Computed values

Calculations on manganese substituting for aluminum in wurtzite AlN (net spin 3 μB at charge +1 and 4 μB at charge 0) with DD-r²SCAN (remark: such barriers missed their lab check, and real ones can be far lower) yield a Marcus activation energy for hole capture by the defect in charge state 0 of 0.21 eV.
Calculations on the lithium-fluorine pair (Li_Ga–Fᵢ) in wurtzite GaN (net spin 0 μB at charge -1 and 1 μB at charge -2) with HSE06 (remark: a lower electronic state was found; one vibration describes it poorly; from an extrapolated curve; such barriers missed their lab check, and real ones can be far lower) yield a Marcus-theory energy barrier to electron capture, initial charge -1 of 0.35 eV and a Marcus activation energy for hole capture by the defect in charge state -2 of 0.08 eV.
Calculations on the gallium-vacancy pair (Ga_Al–V_O) in corundum (Al₂O₃) (net spin 0 μB at charge +2 and 1 μB at charge +1, in a metastable form at charge +1) with HISS (remark: one charge is never the lowest (negative U); such barriers missed their lab check, and real ones can be far lower) yield a Marcus-theory energy barrier to electron capture, initial charge +2 of 2.07 eV, a classical thermal barrier for hole capture from the 1D configuration-coordinate model, starting charge state +1 of 1.13 eV and a Marcus activation energy for hole capture by the defect in charge state +1 of 1.04 eV.
With HISS, we obtain for the tin-tellurium pair (Sn_Si–Te_Si) in Si-I (net spin 0 μB at charge +2 and 1 μB at charge +1) (remark: such barriers missed their lab check, and real ones can be far lower) a Marcus-theory energy barrier to electron capture, initial charge +2 of 0.89 eV.
With HISS, we obtain for germanium substituting for hafnium in ZrHfO₄ (space group Pc, monoclinic) (net spin 1 μB at charge +1 and 0 μB at charge 0) (remark: the carrier changes its orbital on the way; such barriers missed their lab check, and real ones can be far lower) a Marcus-theory energy barrier to electron capture, initial charge +1 of 2.26 eV.
With DD-r²SCAN, we obtain for the phosphorus-titanium pair (P_C–Ti_Si) in 4H-SiC (space group P6₃mc, hexagonal) (on the quasi-cubic site of C and the quasi-cubic site of Si, net spin 0 μB at charge +1 and 1 μB at charge 0) (remark: such barriers missed their lab check, and real ones can be far lower) a Marcus-theory energy barrier to electron capture, initial charge +1 of 0.28 eV.
With HISS, we obtain for technetium substituting for magnesium in B1 MgO (net spin 2 μB at charge +1 and 1 μB at charge 0) (remark: the carrier changes its orbital on the way; such barriers missed their lab check, and real ones can be far lower) a Marcus-theory energy barrier to electron capture, initial charge +1 of 0.66 eV and a Marcus activation energy for hole capture by the defect in charge state 0 of 2.31 eV.
Calculations on the magnesium-phosphorus pair (Mg_Si–P_Si) in low quartz (SiO₂) (net spin 1 μB at charge 0 and 0 μB at charge -1) with HISS (remark: the carrier changes its orbital on the way; such barriers missed their lab check, and real ones can be far lower) yield a Marcus activation energy for hole capture by the defect in charge state -1 of 0.31 eV.
With DD-r²SCAN, we obtain for the tungsten vacancy in tungstenite (WS₂) (space group P6₃/mmc, hexagonal) (net spin 0 μB at charge 0 and 1 μB at charge -1) (remark: the carrier changes its orbital on the way; such barriers missed their lab check, and real ones can be far lower) a Marcus activation energy for hole capture by the defect in charge state -1 of 0.12 eV.
Calculations on carbon substituting for lanthanum in hexagonal La₂O₃ (net spin 1 μB at charge +2 and 0 μB at charge +1) with HSE06 (remark: the same atoms are lower as another defect; from an extrapolated curve; such barriers missed their lab check, and real ones can be far lower) yield a Marcus-theory energy barrier to electron capture, initial charge +2 of 2.09 eV.
With HSE06, we obtain for P on O's site in β-Ga2O3 (space group C2/m) (on the O site with 3 Ga neighbours at a mean 1.91 Å, net spin 0 μB at charge +3 and 1 μB at charge +2, in a metastable form at charge +3) (remark: it has rearranged away from the named sites; one charge is never the lowest (negative U); the host also self-traps holes; from an extrapolated curve; such barriers missed their lab check, and real ones can be far lower) a Marcus activation energy for hole capture by the defect in charge state +2 of 0.05 eV.
With HSE06, we obtain for interstitial tungsten in monoclinic HfO₂ (net spin 0 μB at charge +2 and 1 μB at charge +1) (remark: other motions may carry the capture; the host also self-traps holes; such barriers missed their lab check, and real ones can be far lower) a Marcus activation energy for hole capture by the defect in charge state +1 of 1.21 eV.
With HSE06, we obtain for the aluminum-aluminum pair (Al_Ge–Al_Ge) in diamond-cubic Ge (net spin 1 μB at charge -1 and 0 μB at charge -2) (remark: the pair isn't bound at some charges; from an extrapolated curve; such barriers missed their lab check, and real ones can be far lower) a Marcus-theory energy barrier to electron capture, initial charge -1 of 0.17 eV, a classical thermal barrier for hole capture from the 1D configuration-coordinate model, starting charge state -2 of 0.11 eV and a Marcus activation energy for hole capture by the defect in charge state -2 of 0.06 eV.
Calculations on Sn on In's site next to a vacancy of In in bixbyite In2O3 (space group Ia-3) (on the In site with 6 O neighbours at a mean 2.18 Å and the In site with 6 O neighbours at a mean 2.19 Å, net spin 1 μB at charge +1 and 0 μB at charge 0) with r²SCAN (remark: one charge is never the lowest (negative U); a lower electronic state was found; the host also self-traps holes; such barriers missed their lab check, and real ones can be far lower) yield a Marcus activation energy for hole capture by the defect in charge state 0 of 0.00 eV.
With HSE06, we obtain for Ga on Si's site next to a vacancy of Ge in zinc-blende SiGe (space group F-43m) (an ordered alloy, net spin 1 μB at charge 0 and 2 μB at charge -1) (remark: the same atoms are lower as another defect; the spin is unsure; the carrier changes its orbital on the way; such barriers missed their lab check, and real ones can be far lower) a Marcus-theory energy barrier to electron capture, initial charge 0 of 0.35 eV and a Marcus activation energy for hole capture by the defect in charge state -1 of 0.09 eV.
With HISS, we obtain for germanium substituting for zinc in ZnTe (space group F4̄3m, cubic) (net spin 0 μB at charge +2 and 1 μB at charge +1) (remark: such barriers missed their lab check, and real ones can be far lower) a Marcus-theory energy barrier to electron capture, initial charge +2 of 1.65 eV, a classical thermal barrier for hole capture from the 1D configuration-coordinate model, starting charge state +1 of 0.12 eV and a Marcus activation energy for hole capture by the defect in charge state +1 of 0.09 eV.
Calculations on silver substituting for titanium in tetragonal TiSrO₃ (net spin 2 μB at charge -1 and 1 μB at charge -2) with DD-r²SCAN (remark: depends on the cell's size; may include a distortion of the host itself; such barriers missed their lab check, and real ones can be far lower) yield a Marcus-theory energy barrier to electron capture, initial charge -1 of 0.20 eV, a classical thermal barrier for hole capture from the 1D configuration-coordinate model, starting charge state -2 of 0.20 eV and a Marcus activation energy for hole capture by the defect in charge state -2 of 0.15 eV.
With DD-r²SCAN, we obtain for a vacancy of O in rutile GeO2 (space group P42/mnm) (net spin 1 μB at charge +1 and 0 μB at charge 0) (remark: one charge is never the lowest (negative U); such barriers missed their lab check, and real ones can be far lower) a Marcus-theory energy barrier to electron capture, initial charge +1 of 0.02 eV, a classical thermal barrier for hole capture from the 1D configuration-coordinate model, starting charge state 0 of 0.56 eV and a Marcus activation energy for hole capture by the defect in charge state 0 of 0.63 eV.
With r²SCAN, we obtain for the titanium vacancy in rutile TiO₂ (space group P4₂/mnm, tetragonal) (net spin 1 μB at charge -3 and 0 μB at charge -4) (remark: one charge is never the lowest (negative U); one charge would lose its carrier to a band; depends on the cell's size; from an extrapolated curve; such barriers missed their lab check, and real ones can be far lower) a Marcus-theory energy barrier to electron capture, initial charge -3 of 0.56 eV.